At the G₀W₀@r²SCAN level, Ruddlesden-Popper barium orthostannate (I4/mmm, tetragonal) shows a calculated difference between the direct and fundamental G0W0 band gaps without excitonic effects of 0.38 eV.
According to G₀W₀@r²SCAN, AlNaK₂H₂F₄ (I4/mmm, tetragonal) has a calculated difference between the direct and fundamental G0W0 band gaps without excitonic effects of 0.19 eV.
At the G₀W₀@r²SCAN level, GeNbCl₅F₃ (P1̄, triclinic) shows a calculated difference between the direct and fundamental G0W0 band gaps without excitonic effects of 0.06 eV.
At the G₀W₀@r²SCAN level, S₂AsCl₃ (P1̄, triclinic) shows a calculated difference between the direct and fundamental G0W0 band gaps without excitonic effects of 0.04 eV.
According to G₀W₀@r²SCAN, AuLaO₂ (R3̄m, rhombohedral) has a calculated difference between the direct and fundamental G0W0 band gaps without excitonic effects of 0.10 eV.
According to G₀W₀@r²SCAN, ZrMo2O8 (C2/m) has a calculated difference between the direct and fundamental G0W0 band gaps without excitonic effects of 0.17 eV.
According to G₀W₀@r²SCAN, Sn₂LiKTe₃ (P6₃mc, hexagonal) has a calculated difference between the direct and fundamental G0W0 band gaps without excitonic effects of 0.03 eV.
According to G₀W₀@r²SCAN, NaAlSi₆OC₄N₁₄ (P2₁, monoclinic) has a calculated difference between the direct and fundamental G0W0 band gaps without excitonic effects of 0.00 eV.
At the G₀W₀@r²SCAN level, YHSe (P6̄m2, hexagonal) shows a calculated difference between the direct and fundamental G0W0 band gaps without excitonic effects of 0.51 eV.
At the G₀W₀@r²SCAN level, GaLaN₂ (P3₁21, trigonal) shows a calculated difference between the direct and fundamental G0W0 band gaps without excitonic effects of 0.23 eV.